HSE06 on r2SCAN geometries predicts that an O atom (bonded to 2 In, 1 Ga and 1 Zn; to 1 In, 1 Ga and 1 Zn without the defect; 3.91 Å from the defect) at interstitial H (charge -1; as a hydroxyl; nearest metals Ga at 2.3 Å, Ga at 2.3 Å, Zn at 2.4 Å, Zn at 2.5 Å and In at 3.2 Å) in amorphous InGaZnO₄ cooled from the melt at 270 K/ps (remark: such values missed their lab check; a learned potential made the glass; metals trap two of the electrons, and in HSE06 such forms are almost never as stable as charge +1; includes a lasting rearrangement of the glass) has a ¹⁷O quadrupolar coupling constant C_Q of 2.91 MHz.

r2SCAN with semicore states gives an O atom (bonded to 4 In at 2.04 to 2.29 Å) in amorphous In2O3 (defect-free, quenched sample 1) (remark: such values missed their lab check; a learned potential made the glass) a ¹⁷O quadrupolar coupling constant C_Q of -3.86 MHz.

r2SCAN meta-GGA predicts that an O atom (bonded to 1 In, 1 Ga and 2 Zn; 3.71 Å from the defect) at an O vacancy holding two H (charge +2; as one H on metal and a hydroxyl; the missing O was bonded to 2 In and 2 Zn; nearest metals In at 2.2 Å, In at 2.6 Å, Zn at 2.7 Å, Zn at 3.0 Å and In at 3.8 Å) in amorphous In-Ga-Zn oxide (In:Ga:Zn = 2:1:2) (remark: such values missed their lab check; a learned potential made the glass; the structure isn't a minimum in HSE06) has a ¹⁷O quadrupolar coupling constant C_Q of -3.61 MHz and a η (EFG) of 0.60.

LAK on r2SCAN geometries predicts that an O atom (bonded to 3 Ga; 3.07 Å from the defect) at interstitial H (charge +1; as a hydroxyl; nearest metals Ga at 2.5 Å, Ga at 2.6 Å, Ga at 2.6 Å, Ga at 3.2 Å and Ga at 3.3 Å) in amorphous Ga₂O₃ (remark: such values missed their lab check; a learned potential made the glass) has a ¹⁷O quadrupolar coupling constant C_Q of 4.76 MHz.

HSE06 on r2SCAN geometries gives an O atom (bonded to 1 In and 3 Zn; 2.80 Å from the defect) at interstitial H (charge -1; as a hydroxyl; nearest metals Zn at 2.3 Å, In at 2.5 Å, In at 2.6 Å, In at 2.8 Å and In at 2.8 Å) in amorphous In-Zn oxide (In:Zn = 1:1) (remark: such values missed their lab check; a learned potential made the glass; metals trap two of the electrons, and in HSE06 such forms are almost never as stable as charge +1; includes a lasting rearrangement of the glass) a ¹⁷O quadrupolar coupling constant C_Q of 2.20 MHz.

LAK on r2SCAN geometries gives an O atom (bonded to 1 In and 3 Zn; 2.99 Å from the defect) at an O vacancy (charge 0; the missing O was bonded to 1 In, 1 Ga and 1 Zn; nearest metals Ga at 1.4 Å, Zn at 1.6 Å, In at 2.4 Å, Ga at 3.1 Å and In at 3.4 Å) in a-In–Ga–Zn–O with cation ratio In:Ga:Zn = 1:3:2 (remark: such values missed their lab check; a learned potential made the glass) a ¹⁷O quadrupolar coupling constant C_Q of -1.81 MHz.

r2SCAN meta-GGA predicts that an O atom (neighbours Ga at 1.78 Å (which has 4 O), In at 2.06 Å (5 O); 2.62 Å from the defect) at interstitial H (charge -1; as H on metal; nearest metals In at 1.8 Å, In at 1.9 Å, Ga at 2.7 Å, Ga at 3.2 Å and In at 3.4 Å) in amorphous In-Ga-Zn oxide (In:Ga:Zn = 2:2:1) (remark: such values missed their lab check; a learned potential made the glass; usually not the lowest form at this charge) has a ¹⁷O quadrupolar coupling constant C_Q of 4.59 MHz and a η (EFG) of 0.60.

LAK on r2SCAN geometries gives an O atom (bonded to 2 In and 2 Zn; 3.38 Å from the defect) at an O vacancy (charge +2; the missing O was bonded to 1 In, 1 Ga and 2 Zn; nearest metals Zn at 2.6 Å, Zn at 2.9 Å, Ga at 3.1 Å, In at 3.1 Å and In at 3.4 Å) in a-In–Ga–Zn–O with cation ratio In:Ga:Zn = 3:1:2 (remark: such values missed their lab check; a learned potential made the glass; includes a lasting rearrangement of the glass) a ¹⁷O quadrupolar coupling constant C_Q of 3.17 MHz.

LAK on r2SCAN geometries gives an O atom (bonded to 2 In and 2 Zn at 1.94 to 2.17 Å) in a-In–Ga–Zn–O with cation ratio In:Ga:Zn = 4:2:3 (defect-free, quenched sample 2) (remark: such values missed their lab check; a learned potential made the glass) a ¹⁷O quadrupolar coupling constant C_Q of 3.41 MHz.

HSE06 on r2SCAN geometries predicts that an O atom (bonded to 3 In; 2.67 Å from the defect) at an O vacancy holding two H (charge +2; as one H on metal and a hydroxyl; the missing O was bonded to 3 In and 1 Ga; nearest metals In at 2.1 Å, Ga at 2.1 Å, In at 2.4 Å, In at 2.6 Å and In at 3.3 Å) in amorphous In-Ga oxide (In:Ga = 2:1) (remark: such values missed their lab check; a learned potential made the glass) has a ¹⁷O quadrupolar coupling constant C_Q of 5.12 MHz.

r2SCAN meta-GGA predicts that an O atom (bonded to 3 In and 1 Zn at 2.03 to 2.34 Å) in amorphous indium zinc oxide with an atomic In:Zn ratio of 1:2 (defect-free, quenched sample 1) (remark: such values missed their lab check; a learned potential made the glass) has a ¹⁷O quadrupolar coupling constant C_Q of 2.39 MHz and a η (EFG) of 0.84.

HSE06 on r2SCAN geometries gives an O atom (bonded to 1 In, 1 Ga and 1 Zn at 1.80 to 2.32 Å) in amorphous In-Ga-Zn oxide (In:Ga:Zn = 2:3:1) (defect-free, quenched sample 1) (remark: such values missed their lab check; a learned potential made the glass) a ¹⁷O quadrupolar coupling constant C_Q of -4.92 MHz.

r2SCAN meta-GGA predicts that an O atom (bonded to 2 In and 1 Ga; 3.98 Å from the defect) at an O vacancy holding two H (charge +2; as one H on metal and a hydroxyl; the missing O was bonded to 1 In and 3 Zn; nearest metals Zn at 2.0 Å, Zn at 2.0 Å, In at 2.1 Å, Zn at 2.4 Å and Zn at 3.6 Å) in a-In–Ga–Zn–O with cation ratio In:Ga:Zn = 1:1:2 (remark: such values missed their lab check; a learned potential made the glass) has a ¹⁷O quadrupolar coupling constant C_Q of 4.90 MHz and a η (EFG) of 0.80.

LAK on r2SCAN geometries gives an O atom (bonded to 4 In; 2.69 Å from the defect) at an O vacancy holding one H (charge -1; as H on metal; the missing O was bonded to 1 In, 1 Ga and 1 Zn; nearest metals Zn at 1.9 Å, In at 2.2 Å, Ga at 2.4 Å, Ga at 3.0 Å and Ga at 3.4 Å) in a-In–Ga–Zn–O with cation ratio In:Ga:Zn = 2:1:1 (remark: such values missed their lab check; a learned potential made the glass; metals trap two of the electrons, and in HSE06 such forms are almost never as stable as charge +1; includes a lasting rearrangement of the glass) a ¹⁷O quadrupolar coupling constant C_Q of 2.02 MHz.

HSE06 on r2SCAN geometries gives an O atom (bonded to 1 Ga and 2 Zn; 3.39 Å from the defect) at an O vacancy (charge 0; the missing O was bonded to 2 Ga and 1 Zn; nearest metals Ga at 1.4 Å, Ga at 1.6 Å, Zn at 1.7 Å, Zn at 3.3 Å and Zn at 3.4 Å) in amorphous gallium zinc oxide with an atomic Ga:Zn ratio of 1:5 (remark: such values missed their lab check; a learned potential made the glass) a ¹⁷O quadrupolar coupling constant C_Q of 3.73 MHz.

HSE06 on r2SCAN geometries gives an O atom (bonded to 3 In; 3.96 Å from the defect) at an O vacancy holding one H (charge -1; as H on metal; the missing O was bonded to 2 In and 2 Ga; nearest metals Ga at 1.8 Å, Ga at 2.2 Å, In at 2.3 Å, In at 2.3 Å and Ga at 3.4 Å) in a-In–Ga–Zn–O with cation ratio In:Ga:Zn = 4:1:1 (remark: such values missed their lab check; a learned potential made the glass; the structure isn't a minimum in HSE06; it may ionize in a larger cell; metals trap two of the electrons, and in HSE06 such forms are almost never as stable as charge +1) a ¹⁷O quadrupolar coupling constant C_Q of 5.83 MHz.